DFT results

r²SCAN+DMFT at 600 K, paramagnetic, with an assumed rate for phonons predicts that Ni6CuO8 in Fm-3m, cubic (double counting: following, bands: r2scan, kelvin: 600) has an electrical resistivity at 600 K from dynamical mean-field theory of 445 uOhm cm. r²SCAN+DMFT at 600 K with a fixed double counting, paramagnetic, with an assumed rate for phonons predicts that Fe7W6 mu phase (double counting: fixed, bands: r2scan, kelvin: 600) has an electrical resistivity at 600 K from dynamical mean-field theory of 75 uOhm cm. r²SCAN+DMFT at 600 K with a fixed double counting, paramagnetic, with an assumed rate for phonons predicts that Al4Ga2Ru9Fe2Ta in C2/m, monoclinic (double counting: fixed, bands: r2scan, kelvin: 600) has an electrical resistivity at 600 K from dynamical mean-field theory of 196 uOhm cm. r²SCAN+DMFT at 600 K with a fixed double counting, paramagnetic, with an assumed rate for phonons predicts that NiCo2Fe3Si2 in P42/mcm, tetragonal has an electrical resistivity at 600 K from dynamical mean-field theory of 160 uOhm cm and a DFT+DMFT thermopower S(600 K) of -25 μV K⁻¹.